CdMgSe₂ in Pmn2₁
functional: HSE
calculated lowest direct bandgap: 2.40 eV

BaBi₂O₆ in P3̄1m
functional: r2SCAN+rVV10
calculated lowest direct bandgap: 1.99 eV
observed: band gap 1.93 eV (PbSb2O6 type)

Fe3Ru in P-6m2, no spin
functional: r²SCAN
mean atomic volume: 11 Å³ per atom

Cu₂InSSe₂(100) surface in Cmc2₁
functional: r²SCAN
surface formation energy: 0.3 J m-2

AgAlTeSe in Cc
functional: r²SCAN
net spin moment: 0.0 Bohr magnetons per atom

ScMn6AlGe5 in P-6m2
functional: r²SCAN
net spin moment: 1.0 Bohr magnetons per atom

Mg₂Te₃Zn in Cc
functional: r2SCAN+rVV10
bulk modulus B: 42 GPa

Hf3Ti2Ga3 in P63/mcm
functional: r²SCAN
modulus of rigidity: 88 GPa
modulus of elasticity in tension: 216 GPa